First-principles data

the gas-phase ligand exchange Rh(CH2CHCH2)(CO)2 + AlH3 → RhH(CO)2 + AlH2(CH2CHCH2); transition-state theory with Eckart tunneling on ωB97M-V//ωB97X-D3(BJ) (remark: not checked against measurements; in ωB97M-V at 300 °C it's limited by the products' separation, so only an upper bound; overstated, as the saddle lies below the reactants); log₁₀ of the second-order rate constant (cm³ molecule⁻¹ s⁻¹) in the infinite-pressure limit at 100 °C -19.2; log₁₀ of the second-order rate constant (cm³ molecule⁻¹ s⁻¹) in the infinite-pressure limit at 200 °C -16.5; log₁₀ of the second-order rate constant (cm³ molecule⁻¹ s⁻¹) in the infinite-pressure limit at 300 °C -14.8; log₁₀ of the second-order rate constant (cm³ molecule⁻¹ s⁻¹) in the infinite-pressure limit at 400 °C -13.5
wurtzite AlN with Ca on 8.33% of the cation sites and Si on 8.33% of the cation sites, stress-free, one quasi-random Al40Ca4Si4N48 cell, single domain; r²SCAN (remark: not checked against measurements); piezoelectric coefficient e<sub>33</sub> 1.46 C/m2; piezoelectric coefficient e<sub>31</sub> -0.51 C/m2; piezoelectric coefficient e<sub>15</sub> -0.35 C/m2; effective piezoelectric stress coefficient e<sub>31</sub>,f of a clamped film -0.99 C/m2
polar orthorhombic hafnium oxide (Pca2<sub>1</sub>, orthorhombic), N–F complex (N<sub>O</sub>–F<sub>O</sub>), most stable geometry for each charge state; r²SCAN (remark: its two charges lie on unlike sites or axes; not checked against measurements); ε(+1/0) − E<sub>v</sub> 1.04 eV; d(E<sub>T</sub> − E<sub>V</sub>)/dp, +1/0 level -1 meV/GPa; pressure coefficient of the (+1/0) transition level relative to the conduction band, as depth below the CBM 12 meV/GPa
Nb (Im-3m), slip by 1/2[1-11] on (110), under 3% tensile strain along the plane's normal, counting the work against that constant stress; RPBE on r2SCAN geometries (remark: not checked against measurements); unstable stacking energy, atoms relaxed only perpendicular to the fault plane 549 mJ/m²
BAs (F-43m), slip by 1/2[1-10] on (111), in the shuffle set, under 3% compressive strain along the plane's normal, counting the work against that constant stress; r²SCAN; Burgers vector magnitude of the slip 3.383 angstrom
pristine W(110), reaction Hf(NMe2)4 → C8H23HfN4* + H* (by C-H scission; Hf(NMe2)4 = tetrakis(dimethylamido)hafnium) at a full inhibitor layer of isopropanol (bound by iPrOH → C3H7O* + ½ H2; 4.0 per nm²), less one molecule per cell,, 1.48 nm² supercell, gas pressure 10 Pa; transition-state theory on optB88-vdW//r2SCAN+rVV10 (remark: not checked against measurements; assumes that the H is carried off; from a constrained structure, not a true saddle; with estimated vibrations); log10(net TOF / s⁻¹) at 150 °C, without competing reactions -7.6; log10(net TOF / s⁻¹) at 250 °C, without competing reactions -7.5; log10(net TOF / s⁻¹) at 350 °C, without competing reactions -7.3
a-In–Ga–Zn–O with cation ratio In:Ga:Zn = 1:3:2, Ga atom (bonded to 4 O; 2.50 Å from the defect) at interstitial H (charge +1; as a hydroxyl; nearest metals Zn at 2.5 Å, In at 2.5 Å, Ga at 2.5 Å, Zn at 2.6 Å and In at 2.7 Å); LAK on r2SCAN geometries (remark: such values missed their lab check; a learned potential made the glass); C_Q (e²qQ/h) of ⁷¹Ga 15.3 MHz
Os (P63/mmc), Ru migration by the vacancy mechanism, on Os's site, paired with a vacancy of Os; PBEsol on r2SCAN geometries (remark: not checked against measurements); E<sub>m</sub> in the (001) plane 3.26 eV; upper bound on the migration barrier for three-dimensional diffusion 3.41 eV; energy of the highest solute–vacancy exchange transition state above the lowest-energy solute–vacancy pair 2.98 eV; binding energy of the solute–vacancy pair (positive values mean binding) 0.04 eV
MgCp2 adsorbed on θ-TaN(0001), with a full layer of NH in the places of the next N, molecular adsorbate, areal density 1.12 nm⁻²; r2SCAN+rVV10 (remark: an idealized termination); d<sub>min</sub>(H_ads···H_surf), nonbonded 2.06 angstrom
additional F atom in a-Ru<sub>50</sub>Ta<sub>50</sub>, in one cell, at the highest saddle of the easiest endless path, with nearby atoms Ta 2.07, Ta 2.08, Ru 2.18 Å away; r²SCAN (remark: a learned potential made the glass); imaginary vibrational frequency of F in the fixed host (lowest of three modes) 107 cm⁻¹; vibrational wavenumber of F in the frozen host (intermediate of three modes) 348 1/cm; wavenumber of the highest of three localised fluorine modes in a rigid host 481 1/cm
Ru(0001), with a full layer of H in fcc hollows, F atom (bonded to Ru of the surface; F-surface Ru 2.10 Å) of reacted ClF3 (split into ClF2 (on Ru) and F (on Ru)), coverage 0.99 per nm²; RPBE ΔSCF on r2SCAN+rVV10 geometries (remark: its lab check passed, but had no case like this; other products may be lower); F 1s BE (vs. E<sub>F</sub>, one-point calibration to experiment) 682.54 eV
AlN(10-10) with one NH<sub>2</sub> on each surface Al atom and one H on each surface N atom, surface N atom (bonded to 3 H and Al; donating an H bond to N, donating an H bond to S; 0.1 Å above the adsorbate-free surface's top heavy atom) beside reacted H2S (split into SH (with no bond to the surface) and H (on N)), adsorbed at an areal density of 1.08/nm²; r2SCAN+rVV10 (remark: other products may be lower); min. N-H bond distance 1.02 angstrom; longest N–H bond length 1.06 angstrom; N-Al bond distance 1.92 angstrom; H···N distance of the donated hydrogen bond 1.93 angstrom; H···S distance of the donated hydrogen bond 2.14 angstrom